{"compound": "rutile-type ReO2", "method": "DFT (PBE)", "crystallographic density D_x [g/cm^3]": 11.05, "energy above the lowest-energy combination of other phases [meV/atom]": 147, "cohesive energy of the solid [eV per atom]": 6.04, "N(E_F) [per eV per atom]": 0.73, "experiment": "ReO2 (phase not stated): density = 11.4 g/cm³ (298 K)"}
{"compound": "In5SnSb3Te", "space_group": "P1", "method": "r2SCAN+rVV10", "calculated energy band gap [eV]": 0.1}